Computed values

Q: What does HSE06+D3 give for SrSbS2F (P4/nmm)?
A: The calculated band gap is 0.38 eV.

Task: estimate the the study of adsorption in the RPA (on RPBE's orbitals and structures) result for L12 Pt3Zn (111).
Answer: ΔE_RPA(top − best non-top site) for CO 0.04 eV and random-phase approximation (RPA) energy of atop-bound H minus that at its lowest-energy alternative site 0.17 eV

Q: What does r2SCAN+rVV10 give for Bi2AsS2 (20-1) (C2/m)?
A: The χ (semilocal DFT) is 3.79 eV and the ionization energy (IE) calculated with a semilocal XC functional is 4.19 eV.

Task: estimate the DFT (r2SCAN) result for Hg8Cd7SbO16 (120) (C2/m).
Answer: work function 3.87 eV

Task: estimate the r2SCAN+rVV10 result for the (321) surface of Ca4As2Te (I-42d).
Answer: specific surface energy 0.83 J/m2

Q: What does DFT (r2SCAN) give for LaNi4Zn8 (I4/mmm)?
A: The E_form is -0.27 eV per atom.

Q: What does r2SCAN+rVV10 give for the (110) surface of YSc2O4 (Cmmm)?
A: The specific surface energy is 0.36 J/m2.

Q: What does r2SCAN+rVV10 give for Bi2In4Te9 (101) (P21/m)?
A: The χ (semilocal DFT) is 4.09 eV and the ionization energy (IE) calculated with a semilocal XC functional is 4.73 eV.

Task: estimate the r2SCAN+rVV10 result for Ta2Te3 (C2/m).
Answer: mass per unit volume 9.31 g/cm³, energy above the convex hull of competing phases -22 meV atom⁻¹, E_coh per atom 5.19 eV per atom and DOS at EF 0.32 per eV per atom

Q: What does a search for hops corrected in HSE06 (with a learned potential, which alone relaxed some or all structures) give for CaMn2F6 (P42/mnm)?
A: The V_F diffusion barrier E_mig for transport in all three directions at the HSE06 level is 0.398 eV.

Q: What does DFT (r2SCAN) give for Ti8CO4 (001) (P-4m2)?
A: The specific surface energy is 1.54 J/m2.

In experiments on Eu3(BO3)2 (rhombohedral, R-3c), the density is 6.31 g/cm³ (single crystal).
Q: What does DFT (r2SCAN) give for Eu3(BO3)2 (C2/c)?
A: The mass per unit volume is 6.43 g/cm³, the energy above the convex hull of competing phases is 4 meV atom⁻¹ and the E_coh per atom is 6.32 eV per atom.

Q: What does r2SCAN, for its lowest face give for Zr2CTe (R3m)?
A: The γs is 0.97 J/m2 and the WF is 4.80 eV.

Task: estimate the r2SCAN+rVV10 result for Ca2CdTe3 (Cc).
Answer: net magnetization 0.00 Bohr magnetons per atom

Task: estimate the r2SCAN+rVV10 result for Ga2SiTe (P-3m1).
Answer: calculated band gap 0.00 eV

Task: estimate the r2SCAN+rVV10 result for C4H10N2S (P21/c).
Answer: mass per unit volume 1.31 g/cm³, energy above the convex hull of competing phases 131 meV atom⁻¹ and E_coh per atom 4.08 eV per atom

Task: estimate the DFT (r2SCAN) result for ZrZn (110) (Pm-3m) (remark: on (110), next to Zn and Zr).
Answer: r²SCAN co-adsorption energy of adjacent H2 fragments -2.05 eV

Q: What does DFT (r2SCAN) give for LaGd2Ni9 (R-3m)?
A: The average volume per atom is 14.5 Å^3/atom.

Q: What does DFT (r2SCAN) give for YBi3O6 (Ia-3)?
A: The G is 15 GPa and the elastic modulus is 45 GPa.

Q: What does DFT (r2SCAN) give for a neutral N vacancy in Na2SiN2 (Ibam)?
A: The total magnetic moment change ΔM upon vacancy formation is 1 μB.

Task: estimate the r2SCAN, for its lowest face result for Sr2Pt2Cu (Immm).
Answer: γs 0.71 J/m2 and WF 2.14 eV

Task: estimate the the study of a defect (r2SCAN, against HSE06's band edges) result for a Ga interstitial in Lu2Mo4O15 (P21/c).
Answer: E_f(defect) at EF = (EV + EC)/2 for the most favorable chemical potentials 1.36 eV and interstitial formation energy at mid-gap (elemental reference) -1.49 eV

Q: What does hybrid DFT (HSE06) give for MgMo3S4 (P-1)?
A: The calculated band gap is 1.86 eV.

Task: estimate the DFT (r2SCAN) result for Ba2SrTeO6 (C2/m).
Answer: E_form -2.56 eV per atom

Q: What does DFT (PBEsol) give for Mg31Ru32GeP32 (Cm)?
A: The average volume per atom is 14.5 Å^3/atom.

Q: What does r2SCAN+rVV10, against HSE06's band edges give for interstitial As in CsK2Au3Sb2 (R-3m)?
A: The energy of the defect's acceptor level (E_VBM = 0) is 0.81 eV and the deepest defect energy level (above the VBM or below the CBM, whichever is closer) is 0.54 eV.

Q: What does DFT (r2SCAN) give for Mg2ZnO3 (Immm)?
A: The bulk modulus K is 175 GPa.

Q: What does DFT (r2SCAN) give for Cr5B6 (Cmmm)?
A: The average volume per atom is 8.1 Å^3/atom.

Task: estimate the DFT (r2SCAN) result for TiVMo2 (111) (Fm-3m).
Answer: specific surface energy 2.75 J/m2

Q: What does r2SCAN+rVV10 give for the (101) surface of Se2O5 (P21/c)?
A: The specific surface energy is 0.18 J/m2.

Q: What does DFT (r2SCAN) give for Sr16LaSc31O64 (Cm)?
A: The net magnetization is 0.00 Bohr magnetons per atom.

Task: estimate the HSE06+D3 result for PdSe2O5 (C2/c).
Answer: E_form -0.65 eV per atom